When the (10-13) surface of Sr3(BO3)As [P63/mmc] (ending in half a plane of As over SrO3, from the bulk band edges) is calculated with HSE06, the ionization potential is 4.29 eV.

We ran r²SCAN on the (101) surface of Cu2InBSe4 [I-4] (ending in Cu over Se, from the bulk band edges) and found that its ionization potential is 5.13 eV.

We ran r²SCAN on a (310)-oriented surface of calcium acetylide [I4/mmm] (top layer half a plane of CaC2, then CaC2, from the bulk band edges) and found that its ionization potential is 5.36 eV.

When the (011) surface of CdGeAsP [I212121] (ending in half a plane of As over Cd, from the bulk band edges) is calculated with HSE06, the ionization potential is 4.78 eV.

We ran r²SCAN on the (100) surface of Ba2Cu2O5 [Pna21] (ending in O (out of BaO) over Cu, Ba (out of BaO) and O, from the bulk band edges) and found that its ionization potential is 4.81 eV.

When a (110)-oriented surface of AgMnSnS4 (silver manganese tin sulfide) [Imma] (top layer half a plane of Ag, then S, from the bulk band edges) is calculated with HSE06, the ionization potential is 6.33 eV.

We ran r²SCAN on a (11-20)-oriented surface of hcp yttrium(III) hydride [P63cm] (top layer half a plane of H, then 3 H, from the bulk band edges) and found that its ionization potential is 4.48 eV.

We ran r²SCAN on the (110) surface of Tm2O3 [Ia-3] (ending in Tm over 3 O, from the bulk band edges) (remark: 4f levels left out) and found that its ionization potential is 5.28 eV.

When the (010) surface of Bi3TaO7 [C2221] (ending in O (out of 4 O) over 2 Bi, 3 O (out of 4 O) and 2 O, from the bulk band edges) is calculated with HSE06, the ionization potential is 5.51 eV.

We ran r²SCAN on a (010)-oriented surface of GaAgSeS [Cc] (top layer AgSe, then Ga, from the bulk band edges) and found that its ionization potential is 5.80 eV.

We ran r²SCAN on a (100)-oriented surface of tantalum oxide nitride [C2/m] (top layer N, then Ta, from the bulk band edges) and found that its ionization potential is 7.06 eV.

We ran r²SCAN on a (100)-oriented surface of Ba2Cu2ThS5 (barium copper thorium sulfide) [C2/m] (top layer Ba, then S, from the bulk band edges) and found that its ionization potential is 3.88 eV.

When a (010)-oriented surface of Ga10Ba3GeO20 [C2/m] (top layer 2 O, then 2 Ga, from the bulk band edges) is calculated with r²SCAN, the ionization potential is 7.50 eV.

We ran HSE06 on a (100)-oriented surface of barium triselenide [P-421m] (top layer Se, then BaSe, from the bulk band edges) and found that its ionization potential is 5.99 eV.

We ran r²SCAN on a (112)-oriented surface of Ti2Ni2GaSb (titanium nickel gallium antimonide) [I-42d] (top layer Ti, then Ti and 2 Ni, from the bulk band edges) and found that its ionization potential is 3.80 eV.

We ran r2SCAN+U on a (10-10)-oriented surface of BaZnMnF6 (barium zinc manganese fluoride) [P312] (top layer half a plane of BaF2, then Zn, from the bulk band edges) and found that its ionization potential is 5.86 eV.